DFT results

formula & symmetry & method & result \\
\hline
C$_{14}$H$_{18}$Cl$_{2}$N$_{2}$PdS$_{2}$ & P2$_{1}$/c & r2SCAN+rVV10 & enthalpy of formation -0.1 eV/atom \\
SnAuPdLa & P$\bar{6}$m2 & r²SCAN & bulk modulus K 84 GPa \\